[PBE] RuIrAgCu (space group P3m1, #156): density of states within about 0.2 eV of the Fermi level = 0.807 states/eV per atom, mean Fermi velocity = 4.494 10⁵ m/s, Drude plasma energy (mean over directions) = 6.022 eV, Drude plasma energy (in the basal plane) = 6.548 eV, Drude plasma energy (along c) = 4.798 eV, resistivity times mean free path, ρλ (mean over directions) = 7.452 10⁻¹⁶ Ω m²
[PBE] BaCd2S3 (space group Cmmm), on the lattice of SrCd2S3: density of states within about 0.2 eV of the Fermi level = 0.105 states/eV per atom
[r2SCAN+rVV10] TaMoTe4 (space group P2/m): density of states within about 0.2 eV of the Fermi level = 0.519 states/eV per atom
[PBE] CoNiAl2 (space group Cmmm), -0.5% biaxial strain in the (001) plane: density of states within about 0.2 eV of the Fermi level = 0.684 states/eV per atom, energy relative to the unstrained cell = 0.561 meV/atom, mean in-plane stress, positive in tension = -1.010 GPa
[PBE] WGe₂ (space group I4/mmm, #139), +1% equibiaxial strain in (100): density of states within about 0.2 eV of the Fermi level = 0.315 states/eV per atom, mean Fermi velocity = 4.680 10⁵ m/s, energy relative to the unstrained cell = 3.259 meV/atom, mean in-plane stress, positive in tension = 3.333 GPa
[PBE] TaRu2Ag (space group Fm-3m), at 15 GPa: density of states within about 0.2 eV of the Fermi level = 1.281 states/eV per atom, mean Fermi velocity = 3.094 10⁵ m/s
[LDA] SrAu5 (space group P6/mmm), +0.75% uniaxial strain along [0001]: density of states within about 0.2 eV of the Fermi level = 0.298 states/eV per atom, energy relative to the unstrained cell = 0.335 meV/atom, uniaxial stress, positive in tension = 1.268 GPa
[PBEsol] Cu₂MnGaSe₄ (space group I4̄, #82), -0.8% equibiaxial strain in (001): density of states within about 0.2 eV of the Fermi level = 0.335 states/eV per atom, spin polarisation near the Fermi level = 99.28 %, largest spin moment on one atom = 4.040 μB
[PW91] V₃RuCo₂Si₃ (space group Imm2, #44): density of states within about 0.2 eV of the Fermi level = 0.513 states/eV per atom
[LDA] Li₂PtOsO₆ (space group R3̄, #148): density of states within about 0.2 eV of the Fermi level = 0.423 states/eV per atom
[PBEsol] Hf₂MnNi (space group P4/mmm, #123): density of states within about 0.2 eV of the Fermi level = 0.726 states/eV per atom, mean Fermi velocity = 3.571 10⁵ m/s
[PBE] VNbCB (space group R3m), +3% uniaxial strain along [0001]: density of states within about 0.2 eV of the Fermi level = 0.496 states/eV per atom, mean Fermi velocity = 3.559 10⁵ m/s, energy relative to the unstrained cell = 9.274 meV/atom, uniaxial stress, positive in tension = 9.837 GPa